Calculations on TlSbO3 in No. 214 with hybrid DFT (HSE06) yield a calculated Eg^dir of 3.16 eV.
Calculations on Rb3YCl6 in P21/c with hybrid DFT (HSE06) yield a calculated Eg^dir of 6.64 eV, a density of 2.64 g/cm³ and a signed distance to the hull of all other phases (positive above) of -21 meV/atom.
With hybrid DFT (HSE06), we obtain for MgY2SiO6 in No. 14 a calculated Eg^dir of 7.50 eV.
Calculations on RhY3Te4 in No. 160 with hybrid DFT (HSE06) yield a calculated Eg^dir of 1.32 eV.
Experiment gives Bi2Se3 (R-3m) a band gap of 0.27 eV (tetradymite, 298 K). With hybrid DFT (HSE06), we obtain for rhombohedral Bi2Se3 in No. 166 a calculated Eg^dir of 0.82 eV.
Calculations on BeMgBaF6 in No. 216 with hybrid DFT (HSE06) yield a calculated Eg^dir of 9.94 eV.
Calculations on SbXeF9 in No. 1 with r²SCAN+D4 yield a calculated Eg^dir of 3.18 eV.
With hybrid DFT (HSE06), we obtain for AgRbTe in No. 51 a calculated Eg^dir of 2.02 eV.
With DFT (r2SCAN), we obtain for K3NaO2 in P42/mcm a calculated Eg^dir of 1.80 eV.
With r²SCAN+U, we obtain for CaFe3O5 in Cmcm a calculated Eg^dir of 1.51 eV.
When B2O3 (amorphous, vitreous) is measured, the density is 1.8766 g/cm³ (273 K). With hybrid DFT (HSE06), we obtain for B2O3 in Cc a calculated Eg^dir of 7.95 eV and a density of 1.84 g/cm³.
With hybrid DFT (HSE06), we obtain for NiK2As2 in No. 63 a calculated Eg^dir of 1.41 eV.
With hybrid DFT (HSE06), we obtain for Hf5Sc2O13 in No. 1 a calculated Eg^dir of 6.16 eV.
With hybrid DFT (HSE06), we obtain for Cs2(OH)2·H2O in Imm2 a calculated Eg^dir of 5.51 eV.
Calculations on ZnCsAs in No. 194 with hybrid DFT (HSE06) yield a calculated Eg^dir of 1.14 eV.
With hybrid DFT (HSE06), we obtain for Ba2PbO6H6 in No. 148 a calculated Eg^dir of 4.50 eV.